Simulation summary

crystal & space group & case & functional & remark & substitutional energy [eV] \\
\hline
In$_3$Sc$_2$YN$_6$ & No. 25 & Zn incorporated on the In sublattice (site 1 of 3), on 1 of 6 sublattice sites & r2SCAN+SOC & - & 1.33 \\
Pt$_3$B$_2$ & No. 167 & C incorporated on the B sublattice, on 1 of 16 sublattice sites & DFT (PBEsol) & - & 2.99 \\
Sn$_4$AgNi$_2$ & No. 166 & Mn incorporated on the Ni sublattice, on 1 of 8 sublattice sites & DFT (r2SCAN) & - & 0.83 \\
Ga$_4$InSb$_5$ & No. 82 & Hg incorporated on the Ga sublattice, on 1 of 12 sublattice sites & hybrid DFT (HSE06) & doubtful: it includes the strain energy of another functional's geometry & 1.12 \\
Mg2PdO4 & Imma & Ca substituting for Mg (6-fold site), 1 in 16 & DFT (PBEsol) & - & 0.15 \\
elemental rhodium & - & substitutional Ru atom, on 1 of 27 sublattice sites & DFT (r2SCAN) & - & -0.05 \\
SnSi$_5$C$_3$Ge$_3$ & No. 25 & B incorporated on the C sublattice (site 1 of 3), on 1 of 12 sublattice sites & r2SCAN+SOC & doubtful: it includes the strain energy of another functional's geometry & -0.85 \\
Ir$_2$Ti & No. 12 & Ag incorporated on the Ir sublattice (next to 7 Ir and 5 Ti), on 1 of 24 sublattice sites & DFT (r2SCAN) & - & 1.79 \\
trirutile VTa$_2$O$_6$ & - & Ti incorporated on the Ta sublattice, on 1 of 8 sublattice sites & OFR2 & not the ground state; doubtful: it includes the strain energy of another functional's geometry & -1.45 \\
rock-salt strontium monoxide & - & Ta incorporated on the Sr sublattice, on 1 of 16 sublattice sites & hybrid DFT (HSE06) & doubtful: it includes the strain energy of another functional's geometry & 5.48 \\
zirconium(IV) selenide & No. 129 & Sb incorporated on the Se sublattice (8-fold site), on 1 of 16 sublattice sites & r2SCAN+D3(BJ)+SOC & - & 2.24 \\
AlYGe & No. 139 & Cd incorporated on the Al sublattice, on 1 of 10 sublattice sites & DFT (PBEsol) & - & 0.28 \\